Calculated properties

When a neutral H interstitial in In3BN4 (P-43m) (64-atom cell, from the pure elements) is calculated with optB88-vdW (remark: doubtful: it includes the strain energy of another functional's geometry), the defect formation enthalpy ΔH_f is 0.02 eV.

When the neutral point defect V_O (site 1 of 8) in ordered Cd₀.₁₂₅Zn₀.₈₇₅O (P3m1, No. 156) (48-atom supercell, referenced to the pure elements) is calculated with r2SCAN+D4, the defect formation enthalpy ΔH_f is 4.27 eV.

We ran r2SCAN+D3(BJ)-ATM on the neutral point defect As_Al (site 2 of 2) in ordered Ga₀.₄Al₀.₆As (C2, No. 5) (40-atom supercell, referenced to the pure elements) (remark: doubtful: it includes the strain energy of another functional's geometry) and found that its defect formation enthalpy ΔH_f is 2.72 eV.

We ran PBEsol on the neutral point defect V_Te (next to 6 Te) in SbTe₅ (P2/m, No. 10) (Sb-rich limit, 48-atom supercell) and found that its defect formation enthalpy ΔH_f is 0.94 eV.

When the neutral point defect V_Cu (site 1 of 2) in intermetallic NbCu₂ (P6₃/mmc, No. 194) (Cu-rich limit, 36-atom supercell) is calculated with r²SCAN, the defect formation enthalpy ΔH_f is 1.55 eV.

When the neutral point defect V_Ni in francium nickel bromide FrNiBr₃ (P6₃/mmc, No. 194) (30-atom supercell, referenced to the pure elements) is calculated with r2SCAN+rVV10 (remark: doubtful: it includes the strain energy of another functional's geometry), the defect formation enthalpy ΔH_f is 3.26 eV.

When the neutral point defect Ca_Sr in intermetallic SrCa₂Ga₂ (P4/mbm, No. 127) (30-atom supercell, referenced to the pure elements) is calculated with r²SCAN, the defect formation enthalpy ΔH_f is -0.18 eV.

When a neutral N vacancy in GaAlNSb (Cc) (40-atom cell, from the pure elements) is calculated with LDA (remark: doubtful: it includes the strain energy of another functional's geometry), the defect formation enthalpy ΔH_f is 2.31 eV.

When the neutral point defect V_Ti in intermetallic TiTaCr₄ (F-43m, No. 216) (24-atom supercell, referenced to the pure elements) is calculated with PBEsol, the defect formation enthalpy ΔH_f is 5.18 eV.

When the neutral point defect Br_Ag (4-fold site) in AgBr₂ClCs (I4/mmm, No. 139) (30-atom supercell, referenced to the pure elements) is calculated with SCAN (remark: doubtful: it includes the strain energy of another functional's geometry), the defect formation enthalpy ΔH_f is 1.50 eV.

When the neutral point defect Hg_Te (site 3 of 5) in ordered Hg₀.₄Zn₀.₆Te (Cm, No. 8) (30-atom supercell, referenced to the pure elements) is calculated with HSE06 (remark: doubtful: it includes the strain energy of another functional's geometry), the defect formation enthalpy ΔH_f is 3.45 eV.

When a neutral Ca vacancy in Rb2SrCaAs2 (P-4m2) (24-atom cell, from the pure elements) is calculated with LDA (remark: doubtful: it includes the strain energy of another functional's geometry), the defect formation enthalpy ΔH_f is 3.94 eV.

When the neutral point defect V_Mn in lanthanum palladium manganese germanide LaPdMnGe₂ (I-4m2, No. 119) (25-atom supercell, referenced to the pure elements) is calculated with r²SCAN, the defect formation enthalpy ΔH_f is 1.20 eV.

We ran HSE06 on the neutral point defect Cᵢ in CGe₃Sn₂ (Cm, No. 8) (30-atom supercell, referenced to the pure elements) (remark: doubtful: it includes the strain energy of another functional's geometry) and found that its defect formation enthalpy ΔH_f is 1.25 eV.

When the neutral point defect Cu_Ge in copper germanide Cu₅Ge (Cmmm, No. 65) (Ge-rich limit, 36-atom supercell) is calculated with PET-MAD-S 1.6 (machine-learned potential), the defect formation enthalpy ΔH_f is -0.14 eV.

We ran HSE06 on the neutral point defect V_N (site 1 of 6) in hafnium zirconium niobium nitride HfZr₄NbN₆ (P3m1, No. 156) (36-atom supercell, referenced to the pure elements) (remark: doubtful: it includes the strain energy of another functional's geometry) and found that its defect formation enthalpy ΔH_f is 3.33 eV.

When the neutral point defect V_Zn (site 2 of 6) in ordered ZnS₀.₅Se₀.₅ (Pm, No. 6) (24-atom supercell, referenced to the pure elements) is calculated with MS0 (remark: doubtful: it includes the strain energy of another functional's geometry), the defect formation enthalpy ΔH_f is 3.86 eV.

We ran SCAN on the neutral point defect Nb_Ti in As₂NbSi₂Ti (P4mm, No. 99) (24-atom supercell, referenced to the pure elements) (remark: doubtful: it includes the strain energy of another functional's geometry) and found that its defect formation enthalpy ΔH_f is 0.11 eV.

We ran PBEsol on the neutral point defect V_Ag (12-fold site) in intermetallic SrAg₉Zn₃ (P-1, No. 2) (26-atom supercell, referenced to the pure elements) and found that its defect formation enthalpy ΔH_f is 0.94 eV.

We ran r²SCAN on the neutral point defect Cuᵢ in strontium copper chromium sulfide SrCuCrS₃ (P2₁/m, No. 11) (24-atom supercell, referenced to the pure elements) and found that its defect formation enthalpy ΔH_f is 1.61 eV.

When a neutral Zn vacancy (site 3 of 5) in Mg3Zn5S5Te3 (P3m1) (48-atom cell, from the pure elements) is calculated with SevenNet-0 (machine-learned potential), the defect formation enthalpy ΔH_f is 2.94 eV.

We ran rev-vdW-DF2 on the neutral point defect V_Ge in calcium iridium germanide CaIr₂Ge₂ (I4/mmm, No. 139) (25-atom supercell, referenced to the pure elements) (remark: doubtful: it includes the strain energy of another functional's geometry) and found that its defect formation enthalpy ΔH_f is 2.84 eV.

When the neutral point defect V_Rh (next to 10 Mg) in intermetallic Mg₉LaRh₃ (P-1, No. 2) (26-atom supercell, referenced to the pure elements) is calculated with PBEsol, the defect formation enthalpy ΔH_f is 1.84 eV.

We ran MACE-MPA-0 (machine-learned potential) on a neutral Te vacancy (next to 4 Cd) in Cd5HgSe4Te2 (P3m1) (36-atom cell, from the pure elements) and found that its defect formation enthalpy ΔH_f is 2.43 eV.

When a neutral Sn interstitial in Pb5SnS6 (C2/m) (36-atom cell, from the pure elements) is calculated with MACE-MPA-0 (machine-learned potential), the defect formation enthalpy ΔH_f is 2.30 eV.

We ran mBEEF on the neutral point defect Hᵢ in barium manganese sulfide Ba₂MnS₃ (Pnma, No. 62) (48-atom supercell, referenced to the pure elements) (remark: not the ground state; doubtful: it includes the strain energy of another functional's geometry) and found that its defect formation enthalpy ΔH_f is 1.89 eV.

We ran r²SCAN on the neutral point defect Ba_K in potassium barium mercury antimonide KBaHgSb (F-43m, No. 216) (32-atom supercell, referenced to the pure elements) (remark: doubtful) and found that its defect formation enthalpy ΔH_f is -0.43 eV.

We ran HSE06 on a neutral Pb vacancy (site 2 of 2) in MgPb3Sn2Te6 (P-1) (36-atom cell, from the pure elements) (remark: doubtful: it includes the strain energy of another functional's geometry) and found that its defect formation enthalpy ΔH_f is 1.61 eV.

When a neutral S vacancy (site 4 of 4) in ZrSSe (P3m1) (36-atom cell, from the pure elements) is calculated with PET-OMat-S+D3(BJ) (machine-learned potential), the defect formation enthalpy ΔH_f is 3.30 eV.

When the neutral point defect V_Mo (next to 6 Al and 8 Mo) in intermetallic Mo₄Al₃ (I4/mmm, No. 139) (Al-rich limit, 35-atom supercell) is calculated with HSE06 (remark: doubtful: it includes the strain energy of another functional's geometry), the defect formation enthalpy ΔH_f is 3.02 eV.

We ran MS1 on a neutral Ge vacancy in α-cristobalite GeO2 (P41212) (24-atom cell, O-rich) (remark: doubtful: it includes the strain energy of another functional's geometry) and found that its defect formation enthalpy ΔH_f is 6.38 eV.

When the neutral point defect Scᵢ in scandium indium sulfide Sc₆InS₄ (P2₁/m, No. 11) (44-atom supercell, referenced to the pure elements) is calculated with BEEF-vdW (remark: doubtful: it includes the strain energy of another functional's geometry), the defect formation enthalpy ΔH_f is 3.57 eV.